First-principles data

| Compound | Functional | Remark | Result |
|---|---|---|---|
| melt-quenched amorphous As–Te–Se (25 at.% As, 57 at.% Te and 18 at.% Se) | r2SCAN+rVV10 | a learned potential made the glass; this method failed its lab check; its conductivities tend to be low | harmonic (Allen-Feldman) thermal conductivity at 600 K 0.132 W/m-K |
| melt-quenched amorphous silicon magnesium oxide (Mg/(Si+Mg) = 0.15) | r2SCAN+rVV10 | a learned potential made the glass; this method failed its lab check; its conductivities tend to be low | harmonic (Allen-Feldman) thermal conductivity at 600 K 1.12 W/m-K |
| melt-quenched amorphous SiPAlOx (Si:P:Al = 71:15:14) | r2SCAN+rVV10 | a learned potential made the glass; the cells have voids; this method failed its lab check; its conductivities tend to be low | harmonic (Allen-Feldman) thermal conductivity at 600 K 1.11 W/m-K |
| melt-quenched amorphous GeS (atomic ratio Ge:S = 25:75) | r2SCAN+rVV10 | a learned potential made the glass; this method failed its lab check; its conductivities tend to be low | harmonic (Allen-Feldman) thermal conductivity at 600 K 0.185 W/m-K |
| melt-quenched amorphous Ge–Te–Se (16 at.% Ge, 34 at.% Te and 50 at.% Se) | r2SCAN+rVV10 | a learned potential made the glass; this method failed its lab check; its conductivities tend to be low | harmonic (Allen-Feldman) thermal conductivity at 100 K 0.121 W/m-K; harmonic (Allen-Feldman) thermal conductivity at 150 K 0.125 W/m-K; harmonic (Allen-Feldman) thermal conductivity at 200 K 0.127 W/m-K; harmonic (Allen-Feldman) thermal conductivity at 250 K 0.128 W/m-K; harmonic (Allen-Feldman) thermal conductivity at 400 K 0.129 W/m-K; harmonic (Allen-Feldman) thermal conductivity at 500 K 0.130 W/m-K |
| amorphous Si50Se50 | r2SCAN+rVV10 | a learned potential made the glass; this method failed its lab check; its conductivities tend to be low | harmonic (Allen-Feldman) thermal conductivity at 600 K 0.218 W/m-K |
| amorphous Si27Sb8As7Se58 | r2SCAN+rVV10 | a learned potential made the glass; this method failed its lab check; its conductivities tend to be low | harmonic (Allen-Feldman) thermal conductivity at 600 K 0.155 W/m-K |
| melt-quenched amorphous Zn-Sn-In-O (cation ratio Zn:Sn:In = 63:22:15) | r2SCAN+rVV10 | a learned potential made the glass; this method failed its lab check; its conductivities tend to be low | harmonic (Allen-Feldman) thermal conductivity at 600 K 0.906 W/m-K |
| melt-quenched amorphous Ge–As–Se (47 at.% Ge, 16 at.% As and 37 at.% Se) | r2SCAN+rVV10 | a learned potential made the glass; this method failed its lab check; its conductivities tend to be low | harmonic (Allen-Feldman) thermal conductivity at 600 K 0.218 W/m-K |
| melt-quenched amorphous AlLaHfOx (Al:La:Hf = 45:32:23) | r2SCAN+rVV10 | a learned potential made the glass; this method failed its lab check; its conductivities tend to be low | harmonic (Allen-Feldman) thermal conductivity at 100 K 0.372 W/m-K; harmonic (Allen-Feldman) thermal conductivity at 150 K 0.519 W/m-K; harmonic (Allen-Feldman) thermal conductivity at 200 K 0.628 W/m-K; harmonic (Allen-Feldman) thermal conductivity at 250 K 0.707 W/m-K; harmonic (Allen-Feldman) thermal conductivity at 400 K 0.834 W/m-K; harmonic (Allen-Feldman) thermal conductivity at 500 K 0.874 W/m-K |
| amorphous Al65Pb25Si10 oxide | r2SCAN+rVV10 | a learned potential made the glass; this method failed its lab check; its conductivities tend to be low | harmonic (Allen-Feldman) thermal conductivity at 600 K 0.928 W/m-K |
| amorphous C70H30 at 2.146 g/cm³ | r2SCAN+rVV10 | a learned potential made the glass; this method failed its lab check; its conductivities tend to be low | harmonic (Allen-Feldman) thermal conductivity at 600 K 1.97 W/m-K |
| melt-quenched amorphous Zn-doped In2O3 (14 cation % Zn) | r2SCAN+rVV10 | a learned potential made the glass; this method failed its lab check; its conductivities tend to be low | harmonic (Allen-Feldman) thermal conductivity at 600 K 0.897 W/m-K |
| melt-quenched amorphous LaTaSiHfOx (La:Ta:Si:Hf = 44:25:21:10) | r2SCAN+rVV10 | a learned potential made the glass; this method failed its lab check; its conductivities tend to be low | harmonic (Allen-Feldman) thermal conductivity at 600 K 0.708 W/m-K |
| melt-quenched amorphous Ge–Se (22 at.% Ge and 78 at.% Se) | r2SCAN+rVV10 | a learned potential made the glass; this method failed its lab check; its conductivities tend to be low | harmonic (Allen-Feldman) thermal conductivity at 100 K 0.118 W/m-K; harmonic (Allen-Feldman) thermal conductivity at 150 K 0.126 W/m-K; harmonic (Allen-Feldman) thermal conductivity at 200 K 0.130 W/m-K; harmonic (Allen-Feldman) thermal conductivity at 250 K 0.131 W/m-K; harmonic (Allen-Feldman) thermal conductivity at 400 K 0.134 W/m-K; harmonic (Allen-Feldman) thermal conductivity at 500 K 0.134 W/m-K |
| amorphous Ta72Si21Ti7 oxide | r2SCAN+rVV10 | a learned potential made the glass; this method failed its lab check; its conductivities tend to be low | harmonic (Allen-Feldman) thermal conductivity at 100 K 0.334 W/m-K; harmonic (Allen-Feldman) thermal conductivity at 150 K 0.441 W/m-K; harmonic (Allen-Feldman) thermal conductivity at 200 K 0.518 W/m-K; harmonic (Allen-Feldman) thermal conductivity at 250 K 0.575 W/m-K; harmonic (Allen-Feldman) thermal conductivity at 400 K 0.679 W/m-K; harmonic (Allen-Feldman) thermal conductivity at 500 K 0.716 W/m-K |